DFT results

| formula | symmetry | case | theory | average DOS within approximately ±0.4 eV of the Fermi level [states/eV per atom] |
|---|---|---|---|---|
| GaZnRhIr | F-43m | Pd substitutional on Ir, 25% Pd substitution | r2SCAN | 0.214 |